Na2TiWN4 in I-4
functional: PBEsol0+SOC
frequency of the lowest Γ-point optical mode (negative values denote imaginary frequencies): 130.8 cm^-1

orthorhombic Zr3AlP in No. 63
functional: DFT (r2SCAN)
frequency of the lowest Γ-point optical mode (negative values denote imaginary frequencies): 86.78 cm^-1

orthorhombic Ru3CuPtNi7 in No. 47
functional: PET-OMat-S (machine-learned potential)
frequency of the lowest Γ-point optical mode (negative values denote imaginary frequencies): 83.39 cm^-1

orthorhombic ScBi2Sb in No. 36
functional: MACE-MPA-0 (machine-learned potential)
remark: doubtful: it relaxed to a cell whose proportions differ from the given one's by over 8%
frequency of the lowest Γ-point optical mode (negative values denote imaginary frequencies): 22.52 cm^-1

rhombohedral Ni6In in No. 148
functional: PET-OMat-S (machine-learned potential)
frequency of the lowest Γ-point optical mode (negative values denote imaginary frequencies): 39.78 cm^-1

rhombohedral Mg4SnSe2Te3 in No. 160
functional: PET-OMAD-S (machine-learned potential)
frequency of the lowest Γ-point optical mode (negative values denote imaginary frequencies): 46.37 cm^-1

monoclinic C10H4Cl4N2O2 in No. 15
functional: rVV10
frequency of the lowest Γ-point optical mode (negative values denote imaginary frequencies): 22.62 cm^-1

triclinic C18H10F3NO6S4 in No. 2, at p = 1 GPa
functional: HSE06+D3(BJ)
remark: doubtful: the cell isn't fully relaxed
frequency of the lowest Γ-point optical mode (negative values denote imaginary frequencies): 26.90 cm^-1

tetragonal ScIrCoB2 in No. 119
functional: DFT (PBEsol)
frequency of the lowest Γ-point optical mode (negative values denote imaginary frequencies): 187.6 cm^-1

Hf3NiN in Cmcm
functional: PET-OMAD-S (machine-learned potential)
frequency of the lowest Γ-point optical mode (negative values denote imaginary frequencies): 74.95 cm^-1

rhombohedral In2CF2 in No. 166
functional: SevenNet-l3i5+D3(BJ) (machine-learned potential)
frequency of the lowest Γ-point optical mode (negative values denote imaginary frequencies): 84.90 cm^-1

monoclinic NaLaZr2O6 in No. 15
functional: MACE-MPA-0 (machine-learned potential)
frequency of the lowest Γ-point optical mode (negative values denote imaginary frequencies): 49.57 cm^-1

CdHg4Te5 in I-4
functional: vdW-DF2
frequency of the lowest Γ-point optical mode (negative values denote imaginary frequencies): 14.50 cm^-1

Ca2ScNbO6 in Fm-3m
functional: DFT (PBEsol)
frequency of the lowest Γ-point optical mode (negative values denote imaginary frequencies): -230.4 cm^-1

orthorhombic perovskite CaTiO3
functional: DFT (PBEsol)
frequency of the lowest Γ-point optical mode (negative values denote imaginary frequencies): 53.78 cm^-1
orientationally averaged electronic relative permittivity εr,∞: 6.335
zero-frequency electronic refractive index (directional average): 2.517
experiment: electronic permittivity 6 (300 K), refractive index 2.35 (average over directions)

trigonal Ba2NiLi3Si2 in No. 156
functional: MACE-MPA-0 (machine-learned potential)
frequency of the lowest Γ-point optical mode (negative values denote imaginary frequencies): 35.42 cm^-1

Fe2RhMn3Ni2 in R3m
functional: PET-OMat-S (machine-learned potential)
frequency of the lowest Γ-point optical mode (negative values denote imaginary frequencies): 51.87 cm^-1

BaNa2GeSSe3 in P1
functional: SevenNet-l3i5+D3(BJ) (machine-learned potential)
frequency of the lowest Γ-point optical mode (negative values denote imaginary frequencies): 51.03 cm^-1

In6P2AsSb3 in P3m1
functional: DFT (PBEsol)
frequency of the lowest Γ-point optical mode (negative values denote imaginary frequencies): 22.78 cm^-1

cubic LiScRhPt in No. 216
functional: PET-MAD-S 1.6 (machine-learned potential)
frequency of the lowest Γ-point optical mode (negative values denote imaginary frequencies): 139.0 cm^-1

orthorhombic HgBe2Te3 in No. 44
functional: DFT (r2SCAN)
frequency of the lowest Γ-point optical mode (negative values denote imaginary frequencies): 38.68 cm^-1

tetragonal HgPb4S3Se2 in No. 139
functional: DFT (PBEsol)
frequency of the lowest Γ-point optical mode (negative values denote imaginary frequencies): -55.87 cm^-1

TiCo2Al5 in I4/mmm
functional: MACE-MPA-0 (machine-learned potential)
frequency of the lowest Γ-point optical mode (negative values denote imaginary frequencies): 150.5 cm^-1

SnGeO4 in Cmmm
functional: rigid-ion Morse (force field)
frequency of the lowest Γ-point optical mode (negative values denote imaginary frequencies): 166.5 cm^-1